{"formula": "triclinic Au₃CO₅", "sg": "P1̄", "xc": "DFT-HSE06", "calculated lowest direct bandgap [eV]": 1.67}